First-principles data

Compound, Case, Theory, Remark, Result
a free-standing (010) film of 6 cation layers cut from polar orthorhombic (Pca21) Hf0.5Zr0.5O2, "polar axis c, Hf and Zr in alternate planes, with 1 × (O added as a peroxide) on each face per 27 Å² cell", r2SCAN+rVV10, not checked against measurements, average bond length in cation layer 1 from the surface with the higher vacuum level 2.129 Å; average bond length in cation layer 2 from the surface with the higher vacuum level 2.119 Å; average bond length in cation layer 3 from the surface with the higher vacuum level 2.137 Å; average bond length in cation layer 4 from the surface with the higher vacuum level 2.138 Å; average bond length in cation layer 5 from the surface with the higher vacuum level 2.113 Å; average bond length in cation layer 6 from the surface with the higher vacuum level 2.120 Å
cubic-derived (Fm-3m) HfO2 (111) film with 8 layers of metal ions and vacuum on both sides, "bare surfaces, constrained to its original symmetry", r2SCAN+rVV10, not checked against measurements; keeps its phase only while its symmetry is held, average bond length in cation layer 1 from the surface (averaged over both surfaces) 2.182 Å; average bond length in cation layer 2 from the surface (averaged over both surfaces) 2.179 Å; average bond length in cation layer 3 from the surface (averaged over both surfaces) 2.184 Å; average bond length in cation layer 4 from the surface (averaged over both surfaces) 2.183 Å
unsupported 5-cation-layer (111) slab cleaved from ferroelectric o-ZrO2 (Pca21), "c as the polar axis, 4 O removed from each side per 46 Å² cell, 2 F added for every O removed", r2SCAN+rVV10, not checked against measurements, mean cation–anion bond length in cation layer 1 (numbered from the positively polarized face) 2.109 Å; mean cation–anion bond length in cation layer 2 (numbered from the positively polarized face) 2.141 Å; mean cation–anion bond length in cation layer 3 (numbered from the positively polarized face) 2.133 Å; mean cation–anion bond length in cation layer 4 (numbered from the positively polarized face) 2.122 Å; mean cation–anion bond length in cation layer 5 (numbered from the positively polarized face) 2.117 Å